Calculated properties

At the HSE06-D3(BJ)//r2SCAN+rVV10 level, the etch step (*O)3Si(NH2) + HF(g) + NH3(g) → (*O)2SiF(NH2) + *OH + NH3(g) (HF breaking the Si-O back bond, with NH3 as the proton's relay) on α-cristobalite SiO2(101) with 4.9 NH2 per nm² (1.63 nm² cell) (remark: the surface is metastable, as it has a lower form) shows a theoretical band gap of the thin slab before the reaction step, including surface states of 6.05 eV, a slab HOMO energy vs. vacuum before the reaction step of -6.70 eV, a vacuum-aligned LUMO level of the starting slab of -0.64 eV, a theoretical band gap E_g of the thin slab after reaction (surface states included, any gas-phase product removed) of 5.94 eV, a highest occupied energy level of the slab relative to vacuum after the reaction step and removal of any gaseous product of -6.70 eV and a vacuum-aligned lowest unoccupied level of the product slab, free of gaseous products of -0.75 eV.
At the r2SCAN+rVV10 level, the etch step (*N)SiF3 + HF(g) + H2O(g) → *NH + H2O(g) + SiF4(g) (HF breaking the last Si-N back bond, with H2O as the proton's relay; once the site has reacted with 2 HF; the site also has a dative bond to *NH2) on amorphous Si3N4 surface terminated with 4.3 NH2 and 4.3 NH per nm² (reactant geometry at Si: r(Si–F) = 1.61, 1.61, 1.63 Å and r(Si–N) = 1.72, 2.15 Å, scissile bond 1.72 Å, A_cell = 1.16 nm²) (remark: its edge-sharing tetrahedra may be unusually reactive; one patch of a glass that a learned potential made; one site of one small amorphous model; the surface is metastable, as it has a lower form) shows a theoretical band gap E_g of the thin slab after reaction (surface states included, any gas-phase product removed) of 3.86 eV.
At the HSE06-D3(BJ)//r2SCAN+rVV10 level, the etch step (*Si)Si(OH)3 → *Si(OH) + Si(OH)2(g) (Si(OH)2 leaving) on Si(111), with one H on each top Si atom (1.15 nm² cell) (remark: its k-points omit Γ, so the gap may be too wide; the saddle covers only part of the step) shows a theoretical band gap of the thin slab at the transition state, including surface states of 1.85 eV.